First-principles data

DFT (r2SCAN) predicts that IST [Immm] (at 1 gigapascals) has a maximum distance from In to its first-shell neighbors of 3.118 angstrom and a change in cell volume of -1.897 %. hybrid DFT (HSE06) predicts that Nb2ZnC [P63/mmc] (+2% biaxial strain in the (10-10) plane) (remark: without LO-TO splitting) has an ω_max(Γ) of 686 1/cm.